{"formula": "gas-phase oxidative addition Mo(EtCp)2 + HCl → MoH(EtCp)2Cl", "xc": "ωB97X-D3(BJ)", "net atomic charge of Mo in the product from Hirshfeld population analysis [e]": 0.43}
{"formula": "reaction Si2H6* → 2 SiH3* on Si-terminated TaSi2(10-12) precovered with 7.9 CH3O per nm²", "case": "lateral cell area: 1.53 nm²", "xc": "optB88-vdW//rev-vdW-DF2", "remark": "the same calculation in rev-vdW-DF2 missed its lab check on clean surfaces' barriers; the layer has a lower arrangement that the search missed; the surface itself rearranges; counts from the reactant's rearranged layer; the top may be too high, as its layer is in a higher form than the reactant's; the search may have missed a lower arrangement of the layer; may include a further rebuilding of the surface; any barrier to entering the layer is left out", "TS energy vs. gas-phase reactant [eV]": 1.76}
{"formula": "o-HfO2", "sg": "Pca21", "case": "Sc on the Hf site next to N on the O site, charge +1, spin 1/2, on the O site with 3 Hf at a mean 2.10 Å, about C1 symmetry, nucleus: Sc with 6 O at 1.99 to 2.27 Å and 1 N at 2.08 Å, part of the defect, 2.08 Å from the atom with the most spin", "xc": "PBEsol on HSE06 geometries", "remark": "not checked against measurements; the electron may be partly the host's own", "CQ(⁴⁵Sc) [MHz]": 24.6}
{"formula": "bare (110) surface of In0.5Ga0.5As", "case": "etch step *InF + HF(g) → *InF-F + H (on 1 As) (HF splitting its H-F bond; once the site has reacted with 1 HF), 1.46 nm² slab model", "xc": "r²SCAN+rVV10", "remark": "the alloy is an ordered stand-in; the saddle covers only a later part of the step", "In-F distance at the transition state (a bond that the reaction forms) [Å]": 2.18, "fluorine–hydrogen separation in the transition state for the bond that breaks [Å]": 1.38, "lower bound on the imaginary frequency of the transition state [1/cm]": 779}